Hg₂STe (space group P3m1) | B3PW91 | theoretical energy gap 0.00 eV
silver sulfide (AgS) (space group F-43m) | PBE+D3(BJ) | bulk modulus B0 67 GPa
L12 MnZn₃, spins alternating (111) planes | GGA-PBE | magnetic moment per atom 0.00 Bohr magnetons per atom
Mg₃SSe₂ (space group I-4m2) | revPBE+D3(BJ) | GH 13.67 GPa | polycrystalline Young's modulus (Hill) 37.70 GPa | single-crystal elastic constant C11 77.14 GPa | single-crystal elastic constant C12 32.87 GPa | single-crystal elastic constant C13 47.09 GPa
intermetallic GaAlBi₂ (space group P-4m2), on the lattice of GaAlSb2 | MACE-MPA-0 (machine-learned potential) | minimum optical phonon frequency ω_min at the Γ point (imaginary modes negative) 34.01 cm-1
intermetallic Ag₆GaBi (space group Pmm2), -2.25% biaxial strain in the (001) plane | SevenNet-0 (machine-learned potential) | energy relative to the unstrained structure 3.342 meV/atom | mean in-plane stress σ∥ (positive = tensile) -1.208 GPa
Nb2TiWO8 (space group Cm), at 9 GPa | r²SCAN (remark: doubtful: the cells may differ in a second way, such as a distortion that only some of them made, so their differences needn't come from the stated change) | average DOS within approximately ±0.4 eV of the Fermi level 0.272 states/eV per atom
Sr6CN2Te (space group P4/mmm), at 6 GPa | GGA-PBE | V/N 24.0 A^3/atom
Ge7Si (space group P3m1), -1.5% uniaxial strain along [11-20] | GGA-PBEsol | mean transverse strain ε_trans 0.304 %
hafnium titanium oxide (HfTiO₄) (space group P-4m2), at 3 GPa | GLLB-SC (remark: doubtful) | CBM effective mass 1.55 mₑ
In₃PAs₂ (space group Imm2) | GGA-PBE | V/N 28.3 A^3/atom
In₄BAs₂Sb₃ (space group R3m) | GGA-PBEsol | V/N 28.6 A^3/atom
Zn₂Sn₂P₃As (space group C2), -1% biaxial strain in the (010) plane | GGA-PBEsol | CBM effective mass 0.05 mₑ
bismuth tantalum selenide (Bi₂TaSe₃) (space group P3m1) | GGA-PBE | average DOS within approximately ±0.4 eV of the Fermi level 0.549 states/eV per atom
tantalum niobium phosphide (TaNb₃P₄) (space group C2), -3% biaxial strain in the (001) plane | GGA-PBEsol | a 4.552 Å | lattice parameter b 10.94 Å | c 4.756 Å | crystal density 8.181 g/cm³ | average nearest-neighbor distance 2.444 Å | minimum first-shell distance around Nb 2.444 Å
Sc2InAl2N5 (space group R-3m), +3% shear strain between [11-20] and [1-100] | GGA-PBE | average nearest-neighbor distance 2.142 Å | minimum first-shell distance around N 2.076 Å | distance from nitrogen to the furthest atom in its first coordination sphere 2.317 Å